First-principles data

amorphous indium gallium zinc oxide (In:Ga:Zn = 10:1:1 in atomic ratio) with interstitial hydrogen was studied in HSE06 (relaxed in HSE06) + transition-state theory with r²SCAN prefactors (remark: a learned potential made the glass; the activation energy is too high, to judge by measurements), where its SD over samples of the activation energy for defect diffusion (charge +1, 100–400 °C) equals 0.20 eV.